Simulation summary

| Formula | Space group | Case | Theory | Remark | Net moment [μB per atom] |
|---|---|---|---|---|---|
| VSnSSe3 | Pm, no. 6 | - | PBE+D3(BJ) | - | 0.1 |
| Cr3FeCo3B7 | Cmcm, no. 63 | - | DFT-PBE | - | 0.2 |
| L12 Fe3Ga | - | +3% uniaxial strain along [001], other dimensions held | DFT-PBEsol | - | 1.8 |
| MgFeClBr3 | - | 2D form, +4% uniaxial strain in its plane, at right angles to a shortest lattice vector | DFT-PBEsol | - | 0.7 |
| Cr2CN | P4/mmm, no. 123 | - | DFT-PBE | - | 0.0 |
| RhCu | P-6m2, no. 187 | - | DFT-PBE | doubtful | 0.3 |
| Eu2CoAg | P4/mmm, no. 123 | - | DFT-PBEsol | doubtful | 3.3 |
| WMoIr2Co4 | Amm2 | +3.6% shear strain between [001] and [100] | DFT (r2SCAN) | - | 0.4 |